Simulation summary

r²SCAN gives AlGaAsSb (space group R3m) a density of 4.660 g/cm³, a mean distance to the nearest neighbour of 2.518 Å, a lattice constant a of 4.197 Å, a lattice constant c of 20.56 Å and a mean distance from the Ga site to its 4 nearest neighbours of 2.568 Å.
In the lab, unstrained InN (cubic, F-43m) shows a density of 6.97 g/cm³ (X-ray). r²SCAN gives zinc-blende InN (-1.6% biaxial strain in the (001) plane) a density of 6.907 g/cm³, a mean distance to the nearest neighbour of 2.159 Å, a shortest distance from N to its first shell of neighbours of 2.159 Å, a longest distance from N to its first shell of neighbours of 2.159 Å and a strain normal to the (001) plane of 2.100 %.
r²SCAN predicts that BaMg<sub>3</sub>Te<sub>4</sub> (space group P4/mmm) has a density of 4.707 g/cm³, a mean distance to the nearest neighbour of 2.937 Å, a lattice constant a of 4.556 Å, a lattice constant c of 12.25 Å and a mean distance from the Mg site to its 6 nearest neighbours of 3.139 Å.
r²SCAN+rVV10 gives MoSe<sub>3</sub> (space group Pnma) a density of 5.233 g/cm³, a mean distance to the nearest neighbour of 2.334 Å, a lattice constant a of 13.83 Å, a lattice constant b of 4.712 Å, a lattice constant c of 6.484 Å and a mean distance from the Se site to its first shell of neighbours of 2.408 Å.
r²SCAN gives BaCaOSe (space group P6<sub>3</sub>mc) a density of 4.091 g/cm³, a mean distance to the nearest neighbour of 2.439 Å, a lattice constant a of 4.385 Å, a lattice constant c of 13.28 Å and a mean distance from the Se site to its 3 nearest neighbours of 2.818 Å.
r²SCAN gives Ti<sub>2</sub>CuPdGa<sub>2</sub> (space group P-6m2) a density of 7.596 g/cm³, a mean distance to the nearest neighbour of 2.576 Å, a lattice constant a of 4.306 Å, a lattice constant c of 5.516 Å and a mean distance from the Cu site to its 11 nearest neighbours of 2.730 Å.
When Cu4Al3 (ζ) is measured, the density is 5.6 g/cm³. r²SCAN predicts that Cu4Al3 (space group Immm) has a density of 6.210 g/cm³, a mean distance to the nearest neighbour of 2.523 Å, a lattice constant a of 2.906 Å, a lattice constant b of 3.330 Å, a lattice constant c of 18.51 Å and a mean distance from the Cu site to its 12 nearest neighbours of 2.632 Å.
r²SCAN predicts that HfZr<sub>2</sub>Ni (space group P4/mmm) has a density of 9.015 g/cm³, a mean distance to the nearest neighbour of 2.868 Å, a lattice constant a of 3.201 Å, a lattice constant c of 7.543 Å and a mean distance from the Ni site to its 8 nearest neighbours of 2.783 Å.
HSE06 gives SrCaAgAs (space group F-43m) a density of 4.873 g/cm³, a mean distance to the nearest neighbour of 3.251 Å, a lattice constant a of 7.508 Å and a mean distance from the As site to its 8 nearest neighbours of 3.251 Å.
As measured, InS (Pnnm) has a density of 5.18 g/cm³. r²SCAN+D3(BJ) gives InS (space group R-3m) a density of 4.604 g/cm³, a mean distance to the nearest neighbour of 2.522 Å, a lattice constant a of 3.876 Å, a lattice constant c of 24.44 Å and a shortest distance from In to another atom of 2.522 Å.
HSE06 gives Be2Zn4Se2TeS3 (space group Cm) a density of 4.491 g/cm³, a mean distance to the nearest neighbour of 2.289 Å, a lattice constant a of 20.10 Å, a lattice constant b of 3.861 Å, a lattice constant c of 6.680 Å and a β of the conventional cell of 109.4 °.
r²SCAN predicts that HfPdSn (space group Cmcm) has a density of 11.82 g/cm³, a mean distance to the nearest neighbour of 2.798 Å, a lattice constant a of 4.668 Å, a lattice constant b of 8.087 Å, a lattice constant c of 6.007 Å and a mean distance from the Sn site to its 9 nearest neighbours of 2.937 Å.
r²SCAN gives La<sub>2</sub>CdPbO<sub>4</sub>Br<sub>2</sub> (space group Amm2) a density of 6.181 g/cm³, a mean distance to the nearest neighbour of 2.508 Å, a lattice constant a of 5.854 Å, a lattice constant b of 5.855 Å, a lattice constant c of 12.88 Å and a mean distance from Pb to its 4 nearest neighbours of 2.370 Å.
r²SCAN predicts that Cd3HgS4 (space group P-43m) has a density of 5.412 g/cm³, a mean distance to the nearest neighbour of 2.548 Å, a lattice constant a of 5.890 Å and a mean distance from the S site to its 4 nearest neighbours of 2.551 Å.
r²SCAN gives SrAuGaN (space group P4/nmm) a density of 8.043 g/cm³, a mean distance to the nearest neighbour of 2.194 Å, a lattice constant a of 3.973 Å, a lattice constant c of 9.632 Å and a mean distance from the Au site to its 8 nearest neighbours of 2.725 Å.
r²SCAN gives KTlIn2F4 (space group Pm) a density of 5.756 g/cm³, a mean distance to the nearest neighbour of 2.376 Å, a lattice constant a of 5.785 Å, a lattice constant b of 4.697 Å, a lattice constant c of 5.840 Å and a β of the conventional cell of 93.46 °.
In experiments on unstrained CaO (lime, cubic, Fm-3m), the density is 3.4 g/cm³. r²SCAN predicts that rock-salt CaO (space group Fm-3m) (-1.5% uniaxial strain along [110]) has a density of 3.377 g/cm³, a mean distance to the nearest neighbour of 2.392 Å, a shortest distance from Ca to its first shell of neighbours of 2.392 Å, a longest distance from Ca to its first shell of neighbours of 2.411 Å and a mean transverse strain of 0.334 %.
r²SCAN predicts that CaBeGe (space group F-43m) has a density of 3.201 g/cm³, a mean distance to the nearest neighbour of 2.737 Å, a lattice constant a of 6.321 Å and a mean distance from the Be site to its 4 nearest neighbours of 2.737 Å.
Measurements on unstrained GaN (P63mc) find a density of 6.15 g/cm³ (298 K). r²SCAN predicts that rock-salt GaN (space group Fm-3m) (-1% uniaxial strain along [001]) has a density of 7.401 g/cm³, a mean distance to the nearest neighbour of 2.091 Å, a shortest distance from N to its first shell of neighbours of 2.091 Å, a longest distance from N to its first shell of neighbours of 2.119 Å and a mean transverse strain of 0.334 %.
r²SCAN predicts that Cs<sub>2</sub>AsCl<sub>5</sub> (space group I4mm) has a density of 3.069 g/cm³, a mean distance to the nearest neighbour of 2.706 Å, a lattice constant a of 7.732 Å, a lattice constant c of 9.378 Å and a mean distance from the Cs site to its 10 nearest neighbours of 3.660 Å.
r²SCAN predicts that Cu3BiTe4 (space group C2/m) has a density of 7.552 g/cm³, a mean distance to the nearest neighbour of 2.698 Å, a lattice constant a of 11.16 Å, a lattice constant b of 8.248 Å, a lattice constant c of 4.356 Å and a β of the conventional cell of 93.64 °.
r²SCAN predicts that Pt<sub>7</sub>Sb (space group Fm-3m) has a density of 19.41 g/cm³, a mean distance to the nearest neighbour of 2.823 Å, a lattice constant a of 7.984 Å and a mean distance from the Sb site to its 12 nearest neighbours of 2.823 Å.
Measurements on LiBeAs (ZrSiS type, P4/nmm) find a density of 3.41 g/cm³ (single crystal). r²SCAN predicts that LiBeAs (space group P6<sub>3</sub>/mmc) has a density of 3.238 g/cm³, a mean distance to the nearest neighbour of 2.409 Å, a lattice constant a of 3.757 Å, a lattice constant c of 7.623 Å and a mean distance from the As site to its 3 nearest neighbours of 2.169 Å.
r²SCAN gives NbRuIrMo (space group Pmmm) a density of 13.13 g/cm³, a mean distance to the nearest neighbour of 2.761 Å, a lattice constant a of 3.833 Å, a lattice constant b of 3.975 Å, a lattice constant c of 4.002 Å and a mean distance from the Mo site to its 12 nearest neighbours of 2.784 Å.